Simulation summary

Crystal	Space group	Method	Result
LiTlPm<sub>2</sub>S<sub>4</sub>	Cmcm, no. 63	r2SCAN+rVV10 shifted to the HSE06 gap	RI at 589 nm (along a) 2.66; b-axis refractive index at 589 nm 2.65; RI at 589 nm (along c) 2.59
HgTeF<sub>6</sub>	P-31c, no. 163	r²SCAN	shortest Te–F bond length 2.07 Å; shortest Hg–F bond length 2.31 Å
AgNbTeO<sub>6</sub>	P-31c, no. 163	r²SCAN	elastic constant C<sub>11</sub> 209 GPa; elastic constant C<sub>12</sub> 146 GPa; elastic constant C<sub>13</sub> 35.7 GPa; elastic constant C<sub>33</sub> 61.5 GPa; elastic constant C<sub>44</sub> 9.7 GPa; elastic constant C<sub>15</sub> 1.3 GPa
Mg<sub>8</sub>Ag<sub>6</sub>Zn	R-3, no. 148	r²SCAN	CIELAB lightness L* 87; CIELAB a* (+ red, − green) 0.00; yellowness (b*) 6; C* value in CIELAB color space 6
La4RhIr2	C2/m	r²SCAN	elastic constant C<sub>11</sub> 72.4 GPa; elastic constant C<sub>12</sub> 50.9 GPa; elastic constant C<sub>13</sub> 43.3 GPa; elastic constant C<sub>22</sub> 102 GPa; elastic constant C<sub>23</sub> 48.0 GPa; elastic constant C<sub>33</sub> 95.2 GPa
HfPtCuGa	F-43m, no. 216	r²SCAN	ħω_p (intraband, unscreened) 3.31 eV; lowest-energy plasmon 14.40 eV; interband transition threshold 0.94 eV; localised surface plasmon Q factor (−ε<sub>1</sub>/ε<sub>2</sub>) for 633 nm light 0.26; solar energy absorption of an opaque layer 47 %; T<sub>vis</sub> of a 10 nm film 26 %
SrCuP<sub>2</sub>	Cmcm, no. 63	r²SCAN	mean imaginary dielectric constant ε₂ due to interband transitions at wavelengths of 800 to 2500 nm 11
Sr<sub>2</sub>ScNbO<sub>6</sub>	C2/m, no. 12	r²SCAN	Sc quadrupolar coupling constant C<sub>Q</sub> (absolute value) 2.91 MHz; highest nuclear quadrupole resonance frequency of scandium 0.593 MHz; Nb-site V<sub>zz</sub> 1.15 ×10²¹ V/m²; asymmetry parameter of the electric field gradient at Nb 0.70; Nb quadrupolar coupling constant C<sub>Q</sub> (absolute value) 8.92 MHz; highest nuclear quadrupole resonance frequency of niobium 1.43 MHz